First-principles data

According to r2SCAN, the (221) A15 AuZr3 surface has a workfunction of 3.5 eV. According to r2SCAN+rVV10, the (221) surface of ThBi (space group Pm-3m) has a workfunction of 3.6 eV. According to r2SCAN, the (31-3) Bi7Cs3Se12 surface (space group #8) has a γ_surf of 0.2 J/m^2. At the r2SCAN level, Pt9Y2La (space group #166) shows a shear modulus μ of 63 GPa and a Young's modulus E of 170 GPa.